DFT results

| Crystal | Symmetry | measured | Functional | Cohesive energy from auxiliary-field quantum Monte Carlo [eV/atom] | Fraction of the cohesive energy due to electron correlation [%] |
|---|---|---|---|---|---|
| LiNaS | P6_3/mmc, no. 194 | - | AFQMC on cohesion (with the RPA's size correction) | 3.28 | 31 |
| thortveitite-type In2Si2O7 | - | - | AFQMC on cohesion (with the RPA's size correction) | 5.63 | 34 |
| NbTiMg2O5N | P1, no. 1 | - | AFQMC on cohesion (with the RPA's size correction) | 6.09 | 41 |
| CuCaLi3Te3 | R3m, no. 160 | - | AFQMC on cohesion (with the RPA's size correction) | 3.28 | 35 |
| wurtzite-derived BeCN2 | - | - | AFQMC on cohesion (with the RPA's size correction) | 5.69 | 38 |
| Ge2O7B2 | Cm, no. 8 | - | AFQMC on cohesion (with the RPA's size correction) | 5.69 | 32 |
| wurtzite-derived Zn2PN3 | - | - | AFQMC on cohesion (with the RPA's size correction) | 4.02 | 51 |
| Be2CaP2 | P-3m1, no. 164 | - | AFQMC on cohesion (with the RPA's size correction) | 4.05 | 36 |
| CuCaLiS2 | P3m1, no. 156 | - | AFQMC on cohesion (with the RPA's size correction) | 4.08 | 34 |
| chalcopyrite-type SnZnP2 | - | - | AFQMC on cohesion (with the RPA's size correction) | 3.22 | 53 |
| ZrGaScZnN4 | P3m1, no. 156 | - | AFQMC on cohesion (with the RPA's size correction) | 5.48 | 43 |
| hexagonal GeO2 | - | cohesive energy 4.9094 eV per atom (hexagonal, 0 K) | AFQMC on cohesion (with the RPA's size correction) | 4.99 | 41 |
| wurtzite LiI | - | LiI (NaCl structure, Fm-3m): cohesive energy 2.77 eV per atom | AFQMC on cohesion (with the RPA's size correction) | 2.95 | 28 |
| AlBa2AtO6 | Fm-3m, no. 225 | - | AFQMC on cohesion (with the RPA's size correction) | 4.82 | 50 |
| LiAlTiO4 | Imma | - | AFQMC on cohesion (with the RPA's size correction) | 6.07 | 36 |
| Si2ON2 | Cmc21 | - | AFQMC on cohesion (with the RPA's size correction) | 6.23 | 34 |
| PIO4 | I-4, no. 82 | - | AFQMC on cohesion (with the RPA's size correction) | 3.99 | 58 |
| BiLiO3 | R-3, no. 148 | - | AFQMC on cohesion (with the RPA's size correction) | 3.75 | 62 |
| PbF2 | Fm-3m, no. 225 | PbF2 (phase not stated): cohesive energy 3.51 eV per atom (heats of formation) | AFQMC on cohesion (with the RPA's size correction) | 4.18 | 40 |